Calculated properties

When B on Si's site next to Mg on Si's site in alpha-quartz SiO2 [P3221] (charge 0, C1 symmetry, local vibrational mode: the highest of 4) is calculated with PBEsol at r2SCAN's lattice (remark: its lab check passed, but had no case like this), the harmonic wavenumber is 1368 cm-1.
When CH2CHCH* on Si-terminated t-MoSi2(112) is calculated with RPBE//rev-vdW-DF2 (remark: the same calculation in rev-vdW-DF2 missed its lab check), the formation energy (against CH4(g) and H2(g)) is 3.32 eV.
We ran DFT (r2SCAN) on interfacial Co in the Rh(111)/Si3N4(0001) coincidence interface (beta polymorph of Si3N4) (solute coverage 1 atom per 1.56 nm², 25:3 coincidence cell, 30° rotation, Si3N4 strained 2% and 2%) (remark: not checked against measurements; an idealized interface, with no sites tried inside the Si3N4; the host has moments that may be an artifact; includes a transfer of charge that parted faces wouldn't have) and found that its free-surface segregation energy from a substitutional site in bulk Rh (negative if bound) (solute on the Si3N4 fracture surface) is 0.21 eV.
When perovskite SrTiO3 with 4 Sr replaced by Ca in a supercell of 8 formula units (one quasi-random cell, (001) film at -1% biaxial strain, space group Pm) is calculated with r2SCAN+rVV10 (remark: not checked against measurements; for one orientation of the dopants), the mean bond length of Sr is 2.657 Å, the shortest bond of Sr is 2.469 Å, the effective coordination number of Sr is 10.1, the largest displacement of Sr from its ideal site is 0.12 Å, the mean bond length of Ca is 2.526 Å and the shortest bond of Ca is 2.317 Å.
When the ligand transfer O* + NbCl5 → O-NbCl4* + Cl*, which hands Cl to a top Zn atom (originally bonded to 3 O) on clean w-ZnO(10-10) (1.34 nm^2 surface supercell) is calculated with r2SCAN+rVV10, the Cl-Zn distance at the transition state (a bond that the reaction forms) is 2.22 Å, the Nb-O distance at the transition state (a bond that the reaction forms) is 1.84 Å, the Nb-Cl distance at the transition state (a bond that the reaction breaks) is 3.33 Å and the lower bound on the transition state's imaginary frequency is 84 cm-1.
We ran optB88-vdW//rev-vdW-DF2 on the reaction of a surface-bound acac ligand with one O adatom yielding surface-bound CH3C(O)CHC(CH2)O and OH on the (111) face of Ni (acac: acetylacetonate) (remark: the same calculation in rev-vdW-DF2 missed its lab check; no saddle was found on the path) and found that its energy of the proposed path's top above the separately adsorbed reactants is 0.96 eV.
We ran PBE0-D3(BJ)//ωB97X-D3(BJ) on dissociative electron attachment to gas-phase ClO3 yielding O⁻ and ClO2 (remark: not checked against measurements) and found that its thermochemical threshold energy at 0 K is 0.28 eV.
When the reaction cyclo[CH(SiH2)CHCHCHCH]* → cyclo[CH(SiH)CHCHCHCH]* + H* on Ru/Si-terminated CsCl-type RuSi(110) is calculated with optB88-vdW//rev-vdW-DF2 (remark: the same calculation in rev-vdW-DF2 missed its lab check), the activation barrier from the adsorbed reactant is 0.54 eV.
When MoO2Br2 adsorbed on Ru(0001) (clean surface) (simulation cell cross-section 1.01 nm²) is calculated with optB88-vdW//r2SCAN+rVV10 (remark: not checked against measurements; the adsorbed molecule has a nearly broken bond), the molecular adsorption energy (negative if bound) is -3.56 eV.
When Ta migration by the interstitial mechanism in diamond cubic Si [Fd-3m] (path: the lowest for long-range travel, charge 0) is calculated with DFT (PBEsol) (remark: a change of spin could lower the barrier), the migration barrier is 2.67 eV.
When a Ga atom (bonded to 4 O; 3.66 Å from the defect) at an O vacancy (charge 0; the missing O was bonded to 2 In and 1 Ga; nearest metals Ga at 1.2 Å, In at 1.8 Å, In at 2.6 Å, Ga at 3.3 Å and Zn at 3.6 Å) in InGaZnO4 in a low-density amorphous state at 5.53 g/cm³ is calculated with DFT (r2SCAN) (remark: such values missed their lab check; a learned potential made the glass), the quadrupole coupling C_Q of ⁷¹Ga is 24.5 MHz and the field-gradient asymmetry η is 0.78.
We ran PBE0-D3(BJ)//ωB97X-D3(BJ) on the gas-phase electron-impact dissociative ionization e + RuBr2(CO)2 → RuBr2(CO)⁺ + CO + 2e (remark: not checked against measurements; a ground state's spin is unsure) and found that its thermochemical threshold energy at 0 K is 10.68 eV.
We ran rev-vdW-DF2 on Mo on Se's site in free-standing monolayer MoSSe (Janus 2H) (remark: not checked against measurements) and found that its formation energy when neutral (from bcc Mo and solid Se) is 4.89 eV.
We ran hybrid DFT (HSE06) on V_O–V_Ti in anatase TiO2 [I41/amd, #141] (charge -1, spin 1/2, about Cs symmetry, nucleus: O with 3 Ti at 1.93 to 2.00 Å, 2.66 Å from the atom with the most spin, mean of 2 alike) (remark: this charge is never the stable one) and found that its net p spin on the atom (in its PAW sphere) is 0.036 electrons.
We ran r2SCAN on HSE06 geometries on the point defect Fe_Si in 4H-SiC (4H polytype, charge +2, spin 1, on the hexagonal site of Si, about C3v symmetry, nucleus: C with 1 Fe at 1.91 Å and 3 Si at 1.92 to 1.93 Å, 1.91 Å from the atom with the most spin) (remark: may be spin-contaminated; in a test radical the isotropic part was over 25% off the all-electron value) and found that its isotropic ¹³C hyperfine coupling a is -7.76 MHz and its axial ¹³C hyperfine coupling b (A∥ = a + 2b) is -3.60 MHz.
When the point defect P_N in beta-Si3N4 (charge -1, spin 1/2, on the N site with 3 Si at a mean 1.74 Å, about C1 symmetry, nucleus: P with 3 Si at 2.08 to 2.18 Å, part of the defect, 2.18 Å from the atom with the most spin) is calculated with hybrid DFT (HSE06) (remark: this charge is never the stable one; the isotropic part lacks core polarization), the principal ³¹P hyperfine value (smallest in size) is 15.4 MHz, the principal ³¹P hyperfine value (middle in size) is 15.9 MHz and the principal ³¹P hyperfine value (largest in size) is 22.3 MHz.